Computed values

With r2SCAN+rVV10, we obtain for RbLiCeBr6 (space group P-31c) a nearest neighbours (Li–Br) of 2.74 Å, a nearest neighbours (Ce–Br) of 2.79 Å and a nearest neighbours (Rb–Br) of 3.36 Å.
With r2SCAN, we obtain for LaO2H2Cl (space group Pnma) a nearest neighbours (O–H) of 0.97 Å, a nearest neighbours (La–O) of 2.46 Å and a nearest neighbours (H–Cl) of 2.53 Å.
Calculations on NaCeZrS4 (space group Imma) with r2SCAN+rVV10 yield a nearest neighbours (Zr–S) of 2.56 Å, a nearest neighbours (Na–S) of 2.68 Å and a nearest neighbours (Ce–S) of 2.82 Å.
With r2SCAN, we obtain for U3Pd3Sb4 (uranium palladium antimonide) (space group I-43d) a nearest neighbours (Pd–Sb) of 2.74 Å and a nearest neighbours (U–Pd) of 3.00 Å.